DFT results

monoclinic C14H10Br2HgN4S2 (space group No. 15) | r2SCAN+rVV10 | abs(C_Q) for Br: 303 MHz | highest Br NQR frequency: 152 MHz
In2GaBi (space group P4/mmm) | r2SCAN+rVV10 | abs(C_Q) for Ga: 12.3 MHz | highest Ga NQR frequency: 6.13 MHz | principal component of the electric field gradient at the bismuth site: 11.1 ×10²¹ V/m² | Bi quadrupolar asymmetry parameter η_Q: 0.00 | abs(C_Q) for Bi: 113 MHz | highest Bi NQR frequency: 18.8 MHz
tetragonal Mg3RuSc2 (space group No. 123) | r2SCAN meta-GGA | abs(C_Q) for Ru: 74.9 MHz | highest Ru NQR frequency: 22.5 MHz
monoclinic Bi2NiPdSr (space group No. 11) | r2SCAN meta-GGA | abs(C_Q) for Ni: 2.85 MHz | highest Ni NQR frequency: 1.43 MHz | principal component of the electric field gradient at the palladium site: 1.52 ×10²¹ V/m² | Pd quadrupolar asymmetry parameter η_Q: 0.87 | abs(C_Q) for Pd: 24.2 MHz | highest Pd NQR frequency: 6.55 MHz
orthorhombic PdTi3Zn2 (space group No. 47) | r2SCAN meta-GGA | abs(C_Q) for Zn: 14.2 MHz | highest Zn NQR frequency: 4.26 MHz
Cu2Cr3HfS8 (space group Pmna) | r2SCAN meta-GGA | abs(C_Q) for Hf: 235 MHz | highest Hf NQR frequency: 50.4 MHz
tetragonal Fe3TaTi2 (space group No. 123) | r2SCAN meta-GGA | abs(C_Q) for Ta: 606 MHz | highest Ta NQR frequency: 130 MHz
monoclinic La2Pd6Sb (space group No. 12) | r2SCAN meta-GGA | abs(C_Q) for Sb: 43.1 MHz | highest Sb NQR frequency: 12.8 MHz
monoclinic BaO6Se2Zn (space group No. 14) | r2SCAN meta-GGA | abs(C_Q) for Zn: 15.0 MHz | highest Zn NQR frequency: 4.39 MHz
Ba2Pt4InSn (space group P-3m1) | r2SCAN meta-GGA | abs(C_Q) for In: 419 MHz | highest In NQR frequency: 69.9 MHz | principal component of the electric field gradient at the tin site: 15.5 ×10²¹ V/m² | Sn quadrupolar asymmetry parameter η_Q: 0.00
hexagonal AsLaNi (space group No. 194) | r2SCAN meta-GGA | abs(C_Q) for Ni: 28.7 MHz | highest Ni NQR frequency: 14.4 MHz | principal component of the electric field gradient at the arsenic site: -4.71 ×10²¹ V/m² | As quadrupolar asymmetry parameter η_Q: 0.00 | abs(C_Q) for As: 35.4 MHz | highest As NQR frequency: 17.7 MHz
monoclinic AmO6RuSr2 (space group No. 14) | r2SCAN meta-GGA | abs(C_Q) for Ru: 54.4 MHz | highest Ru NQR frequency: 14.9 MHz